Computed values

Q: What does transition-state theory on optB88-vdW//r²SCAN+rVV10 (no better than guessing on published processes) give for the initial uptake of tricarbonyl(trimethylenemethane)ruthenium after the inhibitor aniline (100 Pa; a layer with a one-molecule gap in each cell wherever it stays) on Ru(0001) (bare) vs. AlN(0001) (top Al sites: 3/4 NH2, 1/4 NH3) (precursor gas at 10 Pa) (remark: r2SCAN+rVV10 missed its lab check on sticking probabilities; first steps on ideal surfaces, not a film's selectivity; this approach missed its lab check on selectivity; uptake on AlN may be too low; uptake on Ru(0001) may be too high)?
A: The log10 of the ratio of the uptake rate on Ru(0001) to that on AlN at 150 °C is 16.9, the log10 of the ratio of the uptake rate on Ru(0001) to that on AlN at 250 °C is 14.4 and the log10 of the ratio of the uptake rate on Ru(0001) to that on AlN at 350 °C is 12.6.